Computed values

With r²SCAN, we obtain for Zr3CN2 in P-6m2 an average DOS within approximately ±0.4 eV of the Fermi level of 0.251 states/eV per atom.
Calculations on Ag3GeS4 in Pmn2_1 (+2% uniaxial strain along [001]) with MS2 yield an average DOS within approximately ±0.4 eV of the Fermi level of 0.588 states/eV per atom.
With PBEsol, we obtain for Ta6HfRu in Cmmm an average DOS within approximately ±0.4 eV of the Fermi level of 0.996 states/eV per atom and an energy difference ΔE with respect to the I4/mmm ordered configuration of -18.49 meV/atom.
In the lab, MnAl (τ, P4/mmm) shows an ordered moment of 1.94 μB (for Mn). With r²SCAN, we obtain for MnAl in P4/mmm (spins 120° spiral) an average DOS within approximately ±0.4 eV of the Fermi level of 0.589 states/eV per atom and a maximum local spin moment of 3.086 μ_B.
With PBEsol, we obtain for In5GaTe8 in I-4 (-3% uniaxial strain along [001]) an average DOS within approximately ±0.4 eV of the Fermi level of 0.283 states/eV per atom, an E(ε) − E(0) of 2.992 meV/atom and a uniaxial stress (+ tensile, − compressive) of -1.040 GPa.
With HSE06, we obtain for Mn3FeCo2Ni6 in Pmm2 an average DOS within approximately ±0.4 eV of the Fermi level of 0.352 states/eV per atom, an electron spin polarization in an energy window around E_F of -49.08 % and a maximum local spin moment of 3.740 μ_B.
Calculations on Mo7Co6 in R-3m (+4.5% uniaxial strain along [1-100], other dimensions held) with r²SCAN yield an average DOS within approximately ±0.4 eV of the Fermi level of 1.020 states/eV per atom, an E(ε) − E(0) of 32.72 meV/atom and a uniaxial stress (+ tensile, − compressive) of 17.30 GPa.
Calculations on HfTaRu2O8 in C2/m with PBEsol yield an average DOS within approximately ±0.4 eV of the Fermi level of 0.622 states/eV per atom, an electron spin polarization in an energy window around E_F of -20.95 % and a maximum local spin moment of 0.454 μ_B.